Calculated properties

Within HSE06, AlBN₂ [R3m] (on the lattice of GaBN2) is found to have an effective mass of electrons of 0.41 mₑ.
SnZnY₂O₆ [C2/m] was studied in r²SCAN, where its calculated bandgap equals 3.2 eV.
Within GGA-PBEsol, Sb₂Ga₃As₅ [Imm2] is found to have a V/N of 27 Å^3/atom.
Within PET-OMat-S (machine-learned potential), BiLa₄S₇ [P4̄m2] is found to have a V/N of 24 Å^3/atom.